interstitial C near the interface of SiO2 on 4H-SiC(1-100), 0.2 Å into the 4H-SiC from interface 1, bonded to 1 C + 1 O at charge +2, bonded to 1 C + 1 O + 1 Si at charge -4 by HSE06 (remark: one site in one model; its depth differs with its charge; this method missed its lab check) => A<sub>iso</sub>(C-13) at the site of maximum spin density, q = -1 349.3 MHz